Computed values

- OH-terminated amorphous InGaZnO4 (6.9 OH nm⁻²), band of the bend of OH bonded to Ga and In (the lower in wavenumber of 2 such; one mode per cell) at the reacting site after the step O-H* + O-Si(SiCl3)Cl2* → (O)2Si(SiCl3)Cl* + HCl (earlier: Si2Cl6 binds at O-H and loses Cl as HCl; SiCl3 = trichlorosilyl), 1.2 nm² supercell: DFT-PBEsol (remark: not checked against measurements; one small patch, and a learned potential made the glass; another conformer than in r2SCAN+rVV10; a dipole slope is far from the other methods'; the product may have lower forms; less sure, as it couples to atoms that were held) infrared intensity (per cell, field normal to the surface) 13 km/mol
- nitrogen vacancy with an added hydrogen atom near the interface of Al2O3 deposited on Al0.25Ga0.75N(0001), depth 1.5 Å in the Al0.25Ga0.75N, Ga-polar (0001) face against Al2O3, interface 1: HISS (remark: one site in one model; a metastable level in HSE06; the passivant doesn't stay bonded at the defect; includes a wider rearrangement of the stack; its depth differs with its charge; the same calculation in HSE06 missed its lab check) transition level above valence band of Al0.25Ga0.75N (+4/+3) 3.32 eV, transition level above valence band of Al0.25Ga0.75N (+3/+2) 1.89 eV, transition level above valence band of Al0.25Ga0.75N (+2/+1) 3.79 eV